Calculations on the band of the O-H stretch of weakly hydrogen-bonded OH bonded to Si (the lower in wavenumber of 2 such; one mode per cell) at the reacting site before the step O-SiMe3* + ZrCl4 → O-ZrCl3* + SiMe3Cl (earlier: SiMe3(NMe2) binds at O-H and loses NMe2 as HNMe2) on (101) surface of α-cristobalite SiO2 with 4.9 Q³ silanols/nm² (cell area 1.6 nm²) with rev-vdW-DF2 (remark: not checked against measurements) yield an out-of-plane IR intensity per cell of 13 km/mol.